DFT results

* amorphous InGaZnO4 quenched at 270 K/ps, O atom (neighbours Ga at 1.84 Å (which has 4 O), In at 2.05 Å (4 O), In at 2.20 Å (6 O)), pristine, quenched model 2: HSE06 ΔSCF on r2SCAN geometries (remark: not checked against measurements; a learned potential made the glass) core-level O 1s binding-energy shift (relative to its element's mean in the defect-free film) 0.29 eV